First-principles data

SiHMe3 adsorbed on amorphous HfO2 with 6.7 OH per nm², molecular adsorption, coverage 0.84 nm⁻² by r2SCAN+rVV10 (remark: one small patch, and a learned potential made the glass) => shortest bond from adsorbate H to surface Hf 2.23 Å, largest change in Si-H bond length on adsorption 0.011 Å
Cu (copper) (Fm3̄m), Ru_Cu–Cl_Cu defect pair, supercell size: 108 sites by RPBE on rescaled r2SCAN geometries (remark: the same calculation in r2SCAN missed its lab check on indium's pairs in Cu and Ag; the interaction reaches far, so further shells and periodic images may matter) => binding energy (of the most stable configuration found, positive if they attract) 0.070 eV
silicon nitride Si-N scission by HF₂⁻ with NH₄⁺ (aqueous, cluster model Si(NH₂)₂F-NHSiH₃), 3 extra explicit H2O, [preassociated etchant] = 1 M, associative mechanism by r2SCAN-D4/SMD//B3LYP-D4 (remark: this method missed its lab check) => Gibbs energy of the reactant complex relative to the separated reactants (25 °C) 16.4 kJ/mol, Gibbs energy of the first transition state relative to the separated reactants (Si-F forms, 25 °C) 29.3 kJ/mol, Gibbs energy of the first intermediate relative to the separated reactants (adduct, 25 °C) -32.9 kJ/mol, Gibbs energy of the second transition state relative to the separated reactants (H transfer, 25 °C) -24.4 kJ/mol, Gibbs energy of the second intermediate relative to the separated reactants (adduct, 25 °C) -27.9 kJ/mol, Gibbs energy of the third transition state relative to the separated reactants (Si-F forms, 25 °C) -17.2 kJ/mol
gaseous SnBr2I, name: dibromoiodotin by ωB97X-D3(BJ) => zero-point energy 0.059 eV
AlEt3 adsorbed on Mo(110), with half a layer of O in threefold hollows (2×1), coverage 0.89 per nm², reacted: split into AlC4H10 (on O) and C2H5 (on Mo), 1 Al-C bond opened by r2SCAN+rVV10 (remark: not checked against measurements; counts from the monomer, though the vapour can be largely dimers; other products may be lower) => reactive adsorption energy from the gas (negative if exothermic) -2.99 eV
Si(110) with a monolayer of H (one on each outermost Si atom), etch step (*Si)(*SiH)2SiH + NH3(g) → (*SiH)2SiH(NH2) + *SiH (NH3 breaking the Si-Si back bond), supercell cross-section 1.25 nm² by transition-state theory on rev-vdW-DF2//r2SCAN+rVV10 (remark: r2SCAN+rVV10 missed its lab check on barriers) => log10 of the rate of crossing the barrier in s⁻¹ (from the gas at 1 Torr, per free site, 25 °C) -12.2, log10 of the rate of crossing the barrier in s⁻¹ (from the gas at 1 Torr, per free site, 250 °C) -6.0, log10 of the rate of crossing the barrier in s⁻¹ (from the gas at 1 Torr, per free site, 600 °C) -2.6, log10 of the rate constant of crossing the barrier in s⁻¹ (from the adsorbed state, 25 °C) -6.6
aqueous Si-N acid hydrolysis of Si(NH₂)₂(OH)-N(SiH₃)₂ (SiN cluster model) with H₃O⁺, associative attack at 1 molar etchant, with 3 more water molecules included explicitly by ωB97M-V/SMD//B3LYP-D4 (remark: this method missed its lab check; probably overstates the barrier, as another protonated group would leave first; ωB97M-V's Si-N barriers are far below those from measured etch rates) => Gibbs energy barrier at 25 °C (largest rise from the reactants or any minimum reached first) 73.5 kJ/mol, log10 of the Eyring rate per bond in s⁻¹ (25 °C, 1 mol/L of etchant) -0.1
amorphous Al₂O₃ film surface with an areal OH density of 7.2/nm², tricarbonyl(trimethylenemethane)ruthenium adsorbed on a full inhibitor layer of aniline (bound by aniline + OH* → C6H6N* + H2O; 4.5 per nm²), simulation cell cross-section 1.11 nm² by transition-state theory on ωB97M-V//r2SCAN+rVV10 (remark: not checked against measurements; one patch of a glass that a learned potential made; the slab has a lower form; with estimated vibrations) => log10 of the rate constant of molecular desorption in s⁻¹ (150 °C) 12.6
CoSi2, (132) surface, fluorite structure, unreconstructed, terrace ending in a whole Si-Co-Si layer, vicinal to (111), lowest-energy edge termination in PBEsol at midway chemical potentials, whose least coordinated atom is Si with 5 neighbours, with 1 more Si atom per period than the crystal and its terraces would have by r2SCAN+rVV10 on rescaled PBEsol geometries (remark: not checked against measurements) => work function 5.05 eV
gas-phase dissociative ionization e⁻ + SiF2(SMe) → SiF(SMe)⁺ + F + 2 e⁻ by PBE0-D3(BJ)//ωB97X-D3(BJ) (remark: not checked against measurements) => thermochemical threshold energy at 0 K 13.49 eV
amorphous In-Ga-Zn oxide (In:Ga:Zn = 1:3:2), Ga atom (bonded to 4 O; 3.13 Å from the defect) at interstitial H (charge -1; as a hydroxyl; nearest metals Ga at 2.4 Å, Zn at 2.6 Å, In at 3.0 Å, Ga at 3.1 Å and Zn at 3.3 Å) by r2SCAN meta-GGA (remark: not checked against measurements; a learned potential made the glass; metals trap two of the electrons, and in HSE06 such forms are almost never as stable as charge +1; includes a lasting rearrangement of the glass; without the cell's charged background, about 0.2 eV higher per unit of positive charge; with the core hole its sign may differ) => initial-state Ga 1s binding-energy shift (relative to its element's mean in the defect-free film) 0.07 eV, initial-state Ga 1s binding-energy shift (relative to the same atom without the defect) 0.32 eV
zincblende Ge₀.₅Si₀.₅, As at an interstitial site by r2SCAN with HSE06 band edges (remark: a lower state may be missing; such peaks were too low in GaN) => emission peak if radiative (electron capture at charge +1) 0.40 eV